Computed values

C on O's site with added F near the interface of amorphous SiO2 on amorphous InGaZnO4, 1.7 Å into the amorphous InGaZnO4 from interface 1
functional: r²SCAN
remark: one site in one model; includes a wider rearrangement of the stack; an unsure charge correction; its depth differs with its charge; not checked against measurements
E_bind (> 0 if bound) relative to interstitial F 5.1 Å into amorphous InGaZnO4, EF at VBM (a-InGaZnO4): 0.32 eV
Eb(F) referenced to F interstitial 5.1 Å inside a-InGaZnO4, bound > 0, EF = midgap of a-InGaZnO4: 0.32 eV
energy to release F to an interstitial site 5.1 Å into amorphous InGaZnO4, Fermi level at the CBM of amorphous InGaZnO4: 0.32 eV